Calculated properties

According to DFT-LDA, V$_3$AsN (Cmcm) (compare: mixture) has a LDA equilibrium volume of 11.29 Å^3/atom, an energy of formation ΔE$_f$ (DFT-LDA) of -0.971 eV/atom and a maximum local magnetic moment (LDA) of 0.00 Bohr magnetons.

At the r2SCAN+rVV10 level, zinc beryllium sulfide (ZnBeS$_2$) (Pna2$_1$) shows a computed VBM–CBM gap of 3.98 eV.

At the r2SCAN+rVV10 level, Tl3SbS3 (R3m) shows a density of 7.13 g/cc and an energy of cohesion of 3.15 eV/atom.

According to r2SCAN meta-GGA, NpO$_3$F (Immm) has a density of 6.55 g/cc, an energy relative to the most stable decomposition products of 89 meV atom⁻¹ and an energy of cohesion of 5.49 eV/atom.